Calculations on rocksalt CaO with 8 Ca replaced by Zn in a supercell of 16 formula units (one SQS supercell relaxed to zero stress, P1 symmetry, pseudocubic a ≤ b ≤ c) with PBEsol (remark: not checked against measurements; includes local shifts around the defects) yield a mean polar displacement of Ca along a of 0.017 Å, a mean polar displacement of Ca along b of 0.003 Å, a mean polar displacement of Ca along c of 0.006 Å and an ionic polarization from formal charges of 5.4 μC/cm².